DFT results

HfZrNi2Ge4 (P4mm); r2SCAN meta-GGA; a-axis length 3.795 Å; c-axis lattice parameter 8.872 Å; density 8.805 g/cc; average distance from each atom to its closest neighbor 2.557 Å; mean Ge–neighbor distance (4 nearest neighbors) 2.525 Å